## WOCl4⁺ + C2H4 + 2e⁻ channel in electron ionization of gas-phase WOCl4(C2H4)
B2GP-PLYP-D3(BJ)//ωB97X-D3(BJ) results
remark: not checked against measurements
thermodynamic threshold (T = 0 K): 10.64 eV